First-principles data

Task: estimate the transition-state theory on rev-vdW-DF2//r²SCAN+rVV10 (no better than guessing on published processes) result for the initial uptake of bis(ethylcyclopentadienyl)ruthenium after the inhibitor butanal (100 Pa; a full layer wherever it stays) on bare Ru(0001) as against amorphous TiO2 with 4.1 × 10¹⁴ OH/cm² (precursor pressure of 10 Pa) (remark: this method missed its lab check on sticking probabilities; first steps on ideal surfaces, not a film's selectivity; one patch of a glass that a learned potential made; this approach missed its lab check on selectivity; uptake on Ru(0001) is rough; uptake on TiO2 is rough).
Answer: log10 of the uptake selectivity for Ru(0001) over TiO2 (ratio of rates) at 150 °C -0.1, log10 of the uptake selectivity for Ru(0001) over TiO2 (ratio of rates) at 250 °C -1.0 and log10 of the uptake selectivity for Ru(0001) over TiO2 (ratio of rates) at 350 °C -1.2